Task: estimate the PET-OMat-S (machine-learned potential) result for K₂TaSbO₆ in No. 123.
Answer: shear modulus (VRH average) 115.8 GPa and Young's modulus E in the Hill approximation 280.2 GPa

Task: estimate the MACE-MPA-0 (machine-learned potential) result for TiSiO₄ in No. 5.
Answer: shear modulus (VRH average) 20.27 GPa, Young's modulus E in the Hill approximation 47.87 GPa, ν_VRH 0.181, polycrystalline longitudinal sound velocity 4.974 km/s, transverse wave speed c_T in a polycrystalline solid 3.105 km/s and Debye temperature from elastic constants 385.6 K

Task: estimate the optB88-vdW result for LiAlTe₂ in No. 166.
Answer: shear modulus (VRH average) 26.02 GPa, Young's modulus E in the Hill approximation 63.19 GPa, second-order elastic constant C11 90.41 GPa, second-order elastic constant C12 24.07 GPa and second-order elastic constant C13 13.83 GPa

Task: estimate the PET-OMat-S (machine-learned potential) result for γ-VH₂ in No. 225.
Answer: shear modulus (VRH average) 75.41 GPa, Young's modulus E in the Hill approximation 197.4 GPa, second-order elastic constant C11 261.8 GPa, second-order elastic constant C12 127.0 GPa, second-order elastic constant C44 81.27 GPa and ν_VRH 0.309

Task: estimate the MACE-MPA-0+D3(BJ) (machine-learned potential) result for ordered ZnSe₀.₄Te₀.₆ in No. 8.
Answer: shear modulus (VRH average) 21.88 GPa and Young's modulus E in the Hill approximation 57.92 GPa

Task: estimate the GFN1-xTB (tight binding) result for ordered AlP₀.₅As₀.₅ in No. 156.
Answer: shear modulus (VRH average) 32.96 GPa, Young's modulus E in the Hill approximation 85.18 GPa, second-order elastic constant C11 116.7 GPa, second-order elastic constant C12 51.65 GPa, second-order elastic constant C13 35.40 GPa and second-order elastic constant C33 137.2 GPa

Q: What does SevenNet-l3i5+D3(BJ) (machine-learned potential) give for ordered MgTi₀.₅Hf₀.₅O₃ in No. 146?
A: The shear modulus (VRH average) is 77.05 GPa, the Young's modulus E in the Hill approximation is 198.7 GPa, the second-order elastic constant C11 is 296.3 GPa, the second-order elastic constant C12 is 139.1 GPa, the second-order elastic constant C13 is 85.79 GPa and the second-order elastic constant C33 is 228.0 GPa.

Task: estimate the MACE-MPA-0 (machine-learned potential) result for MgZn3S3Te in P3m1.
Answer: shear modulus (VRH average) 21.55 GPa, Young's modulus E in the Hill approximation 57.05 GPa, second-order elastic constant C11 82.76 GPa, second-order elastic constant C12 41.97 GPa, second-order elastic constant C13 33.60 GPa and second-order elastic constant C33 101.9 GPa

Q: What does MACE-MPA-0 (machine-learned potential) give for ordered NiGe₀.₅Si₀.₅ in No. 25 (remark: doubtful)?
A: The shear modulus (VRH average) is 55.70 GPa, the Young's modulus E in the Hill approximation is 149.5 GPa, the ν_VRH is 0.342, the polycrystalline longitudinal sound velocity is 5.620 km/s, the transverse wave speed c_T in a polycrystalline solid is 2.755 km/s and the Debye temperature from elastic constants is 398.7 K.

Q: What does PET-OMat-S (machine-learned potential) give for InYAl₂N₄ in No. 111?
A: The shear modulus (VRH average) is 58.34 GPa, the Young's modulus E in the Hill approximation is 154.3 GPa, the second-order elastic constant C11 is 200.6 GPa, the second-order elastic constant C12 is 109.3 GPa, the second-order elastic constant C13 is 119.7 GPa and the second-order elastic constant C33 is 203.9 GPa.

Q: What does LDA give for SnGe₂Se₃ in No. 156?
A: The shear modulus (VRH average) is 32.54 GPa, the Young's modulus E in the Hill approximation is 80.52 GPa, the second-order elastic constant C11 is 115.1 GPa, the second-order elastic constant C12 is 26.66 GPa and the second-order elastic constant C13 is 34.38 GPa.

Q: What does LDA give for ordered Hf₀.₅Ti₀.₅S₂ in No. 164?
A: The shear modulus (VRH average) is 33.45 GPa, the Young's modulus E in the Hill approximation is 80.05 GPa, the second-order elastic constant C11 is 151.0 GPa, the second-order elastic constant C12 is 27.56 GPa, the second-order elastic constant C13 is 9.30 GPa and the second-order elastic constant C33 is 54.35 GPa.